Computed values

[PBE+U] Rb2K4Co2O5 (P42/mnm): average volume per atom = 21.0 Å³ per atom
[RPBE] ReSTe, ultrathin sheet, fixed NbSTe cell (remark: doubtful): magnetic moment = 0.02 μB/atom